BaSr4Ta2Nb2O15 (No. 156) by SevenNet-l3i5+D3(BJ) (machine-learned potential) → highest Gamma-point phonon wavenumber of the calculated cell 861.9 cm^-1
MoSiC2 (No. 156), Cr dopant on a Mo site (Cr(Mo)) (site 2 of 2), 1 in every 8 substituted by DFT (PBE) → near-Fermi-level density of states (DOS, window half-width ≈ 0.4 eV) 0.396 states/eV per atom, spin polarisation near the Fermi level -1.08 %, total spin magnetic moment of the cell 0.962 μB
ordered Ge0.3Si0.7 (No. 44), neutral Ge vacancy (V(Ge)) (site 1 of 2), Si-rich case, periodic cell with 30 atoms by DFT (PBEsol) → E_f 3.4 eV
In5AlP6 (No. 115), Cd dopant on an Al site (Cd(Al)), 1 in every 4 substituted by DFT (PBEsol) → a-axis length 4.114 Å, c-axis lattice parameter 17.50 Å, average distance from the dopant site to its 4 nearest neighbors 2.534 Å, atomic volume change ΔΩ/Ω0 0.783 %
face-centered cubic Ag, neutral Ag vacancy (V(Ag)), 27-site supercell by WC (remark: doubtful) → near-Fermi-level density of states (DOS, window half-width ≈ 0.4 eV) 0.332 states/eV per atom
alpha-GeSe (Pnma) by DFT (PBE) (remark: doubtful) → orientationally averaged effective hole mass (harmonic average) 0.317 m_0
Mg3Bi(111) surface (No. 221), film thickness 7.9 Å by DFT (PBEsol) → γ_surf 0.5 J m-2
SrLi4CTe(11-20) surface (No. 160), film thickness 6.4 Å by DFT (PBEsol) (remark: doubtful: it includes the strain energy of another functional's geometry) → γ_surf 0.5 J m-2